compound; symmetry; system; functional; remark; highest optical phonon frequency at Γ [cm-1]
AlIn6P5As2; R3m; -; DFT-r2SCAN; without LO-TO splitting; 433
Sr2CN2F2; P-3m1; -; DFT-r2SCAN; without LO-TO splitting; 2147
AlAg4Sc; F-43m; with the lattice vectors of ScCu4Al; DFT-r2SCAN; without LO-TO splitting; 501
GaLiNiCa; R3m; -; DFT-PBEsol; without LO-TO splitting; 404
In2Te5; I4/m; -1.5% biaxial strain in the (001) plane; PET-OMAD-S (machine-learned potential); without LO-TO splitting; 189
D019 InNi3; -; +3% (11-20) biaxial strain; DFT-r2SCAN; without LO-TO splitting; 262
AlIrRuHf; F-43m; -; PET-OMAD-S (machine-learned potential); without LO-TO splitting; 286
SnCoFeMn; Pmmm; -; DFT-PBEsol; without LO-TO splitting; 273
HgAg2GeS3Se; Cm; -; PET-OMat-S+D3(BJ) (machine-learned potential); without LO-TO splitting; 362
Bi2BaO4; C2/m; at 4.5 GPa; MACE-MPA-0+D3(BJ) (machine-learned potential); without LO-TO splitting; 645
ZnBaSrN2; I4mm; -; SevenNet-l3i5 (machine-learned potential); without LO-TO splitting; 698
In2AlCo4Ge; Pmmm; -; DFT-r2SCAN; without LO-TO splitting; 292